Simulation summary

Formula; Case; Functional; Remark; ¹⁷O quadrupolar coupling constant C_Q [MHz]; Quadrupolar asymmetry parameter ηQ
InGaZnO4 (amorphous, quench rate = 3 K/ps); "O atom (bonded to 2 In and 2 Zn; 2.32 Å from the defect) at an O vacancy (charge +2; the missing O was bonded to 2 In, 1 Ga and 1 Zn; nearest metals Zn at 2.0 Å, In at 2.4 Å, Ga at 2.6 Å, In at 2.8 Å and Zn at 3.2 Å)"; r2SCAN; "such values missed their lab check; a learned potential made the glass"; -3.79; 0.18